Computed values

crystal, symmetry, theory, result
cubic Cu2TiSn, #225, r2SCAN, volume 15.0 Å³ per atom
monoclinic Na2(OH)Br, #11, PBE, energy of formation -1.40 eV per atom
trigonal Mg3Au, #165, r2SCAN, energy of formation -0.43 eV per atom
LuNpF6, Pmn21, r2SCAN, density 8.39 g/cm³; energy above competing phases 33 meV/atom; cohesive energy 6.02 eV/atom
monoclinic GdMg3Ir5B, #10, r2SCAN, energy of formation -0.45 eV per atom
tetragonal Cs3Ni2I7, #139, r2SCAN+U, largest atomic moment 1.52 μB; magnetisation 0.00 T; lead of parallel spins over the best other order -124 meV per magnetic atom
tetragonal CsSrP, #129, HSE06, calculated least direct gap 2.13 eV
monoclinic LiAl(CN2)2, #12, r2SCAN, density 2.42 g/cm³; energy above competing phases 35 meV/atom; cohesive energy 5.56 eV/atom
U4O11, C2/m, r2SCAN+U, net moment 0.00 μB per atom
Na5Cr3O8, C2, r2SCAN+U, density 4.00 g/cm³; energy above competing phases 97 meV/atom
hexagonal BaPa2O6, #194, HSE06, calculated band gap 4.97 eV
CsCaBi, P63/mmc, r2SCAN, energy of formation -0.70 eV per atom